Computed values

trirutile-type Ta₂MgO₆, -4.5% (001) biaxial strain, out-of-plane dimension fixed by HSE06 -> ⟨dNN⟩ 1.932 Å, smallest first-neighbour distance of oxygen 1.924 Å, distance from oxygen to the furthest atom in its first coordination sphere 2.027 Å
UBC (space group Cmcm) by r2SCAN+D3(BJ)+SOC -> volume 11.7 Å3/atom
Ba2HfSnS6 (space group Pmn21) by LAK -> conduction-band effective mass 0.43 m_0
C₂H₁₈CdN₂O₁₂S₂ (space group P-1), pressure: 1 GPa by LDA -> conduction-band effective mass 0.88 m_0
AuKS₂ (space group Cmcm), lattice fixed to that of RbAuS₂ by HSE06 -> ⟨dNN⟩ 2.618 Å, average K-site bond length (8 nearest neighbors) 3.547 Å
BiInK₂I₆ (space group R3) by HSE12s -> calculated smallest direct gap 1.778 eV
Mo₃Ti₄ (space group C2/m), +3% (100) biaxial strain, out-of-plane dimension fixed by r²SCAN -> strain energy 28.26 meV per atom, average in-plane stress (σxx + σyy)/2 (tensile > 0) 9.442 GPa
InFe₆Sb (space group P4/mmm), (001) biaxial strain, ε = +1.2% by LDA -> DOS near EF (about ±0.2 eV) 0.971 states/eV per atom, spin polarisation in the vicinity of the Fermi level -71.94 %, highest spin magnetic moment among all atomic sites 2.322 Bohr magnetons, magnetocrystalline anisotropy K per atom (K > 0 for an easy axis) -0.036 meV per atom, magnetocrystalline anisotropy energy per unit volume (positive values favor an easy axis) -0.451 MJ/m³, μ_orb of the most magnetic element 0.062 Bohr magnetons